Computed values

Compound	Space group	Case	Theory	Result
hexagonal SnAuBa	P6_3/mmc	-	PET-MAD-S 1.6 (machine-learned potential)	C44 23.53 GPa; Poisson's ratio (Voigt–Reuss–Hill average) 0.276; longitudinal sound speed in the polycrystalline material 3.050 km/s; polycrystalline shear wave velocity 1.696 km/s; Debye temperature ΘD from the average sound velocity 177.8 K
orthorhombic Al6Ru3Ti2Hf	Imm2	-	PBEsol	formation energy per atom -0.53 eV per atom
tetragonal AuPt2Hf	P4/mmm	-	PBEsol	mean atomic volume 16.5 Å³/atom
orthorhombic ZnAg2SiS2Se2	Fmm2	in the Ag2CdSiS2Se2 lattice	PBEsol	calculated bandgap 0.32 eV
trigonal SrAs2O6	P-31m	-	SG4	frequency of the highest optical mode at Γ in the computed cell 727.6 1/cm
orthorhombic Pd3Li2O4	Immm	-	MACE-MPA-0 (machine-learned potential)	frequency of the highest optical mode at Γ in the computed cell 552.4 1/cm
rhombohedral InZrSeS	R3m	-	BEEF-vdW	mean atomic volume 25.5 Å³/atom
monoclinic Pb4Se2STe	Cm	-1% [001] uniaxial strain	PBEsol	lowest zone-center optical phonon frequency (negative if imaginary) 34.69 1/cm